Hf3O [R32] by r²SCAN => enthalpy of formation -1.5 eV/atom
Sr2Au6In [Fm-3m] by WC (remark: doubtful: it includes the strain energy of another functional's geometry) => enthalpy of formation -0.5 eV/atom